wurtzite AlN alloyed with Sb at 8.33% of the cation sites, fully relaxed, single Al₄₄Sb₄N₄₈ SQS / r2SCAN+rVV10 / effective coordination number of Al 4.0 / mean bond length of Al 1.903 Å / effective coordination number of Sb 3.2 / mean bond length of Sb 2.114 Å / effective coordination number of N 3.9 / mean bond length of N 1.911 Å
am-InGaZnO₄, Zn atom (neighbours O at 1.91, 2.01 and 2.03 Å; H at 1.67 Å; nearest metal Zn at 2.98 Å; 1.67 Å from the defect) at interstitial H (charge -1; as H on metal; nearest metals Zn at 1.7 Å, Zn at 1.7 Å, Zn at 2.6 Å, Zn at 2.8 Å and Zn at 3.3 Å) / LAK on r2SCAN geometries (remark: such values missed their lab check; a learned potential made the glass; usually not the lowest form at this charge; includes a lasting rearrangement of the glass; the sign means little, as η is near 1) / quadrupole coupling C_Q of ⁶⁷Zn 19.7 MHz / field-gradient asymmetry η 0.93